Computed values

compound, space group, system, theory, remark, result
Mg4Te3Se, P-4m2, interstitial H, the study of a defect in DD-RSH-CAM (with r²SCAN+rVV10's lattice and size correction), -, "defect acceptor level above the VBM (DD-RSH-CAM) 1.86 eV; DD-RSH-CAM depth of the defect's deepest level from the nearer band edge 1.86 eV; DD-RSH-CAM donor ionization energy of interstitial hydrogen (level below EC) 1.89 eV; E_f(H_i⁺) at the VBM (DD-RSH-CAM, relative to H2 gas) 0.01 eV"
perovskite DyGaO3, -, oxygen vacancy (VO), the study of a defect in DD-RSH-CAM (with r²SCAN's lattice and size correction), 4f levels left out, defect acceptor level above the VBM (DD-RSH-CAM) 6.26 eV; DD-RSH-CAM depth of the defect's deepest level from the nearer band edge 2.65 eV; donor ionization energy of the anion vacancy relative to the conduction band edge from DD-RSH-CAM 2.43 eV
HgPtO2, "P2_1/c, monoclinic", oxygen vacancy (VO), the study of a defect in DD-RSH-CAM (with r²SCAN's lattice and size correction), -, defect acceptor level above the VBM (DD-RSH-CAM) 2.07 eV
C, "Immm, orthorhombic", vacancy (VC), the study of a defect in DD-RSH-CAM (with r²SCAN+rVV10's lattice and size correction), -, defect acceptor level above the VBM (DD-RSH-CAM) 1.44 eV; absolute offset of the deepest carbon vacancy level from the nearest band edge with the DD-RSH-CAM hybrid functional 0.36 eV; donor ionisation energy EC − ED calculated with DD-RSH-CAM 1.51 eV
SrCaYAgHg2O6, "P2_1/m, monoclinic", sodium-on-mercury substitution (NaHg), the study of a defect in DD-RSH-CAM (on r²SCAN+rVV10's structures), -, defect acceptor level above the VBM (DD-RSH-CAM) 1.18 eV; DD-RSH-CAM depth of the defect's deepest level from the nearer band edge 1.18 eV
kesterite Cu2BeSnS4, -, sulfur vacancy (VS), the study of a defect in DD-RSH-CAM (with r²SCAN's lattice and size correction), -, defect acceptor level above the VBM (DD-RSH-CAM) 2.29 eV; DD-RSH-CAM energy separation between the deepest anion vacancy level and the nearer band edge 0.26 eV
CsAgSiTe3, "C2/m, monoclinic", silver vacancy (VAg), the study of a defect in DD-RSH-CAM (with r²SCAN+rVV10's lattice and size correction), -, defect acceptor level above the VBM (DD-RSH-CAM) 0.62 eV; DD-RSH-CAM depth of the defect's deepest level from the nearer band edge 0.62 eV
Ag2CdSiSe2S2, "C2, monoclinic", hydrogen in an interstitial position (H_i), the study of a defect in DD-RSH-CAM (with r²SCAN's lattice and size correction), -, "defect acceptor level above the VBM (DD-RSH-CAM) 1.69 eV; DD-RSH-CAM depth of the defect's deepest level from the nearer band edge 0.49 eV; DD-RSH-CAM donor ionization energy of interstitial hydrogen (level below EC) 0.49 eV; E_f(H_i⁺) at the VBM (DD-RSH-CAM, relative to H2 gas) 0.20 eV"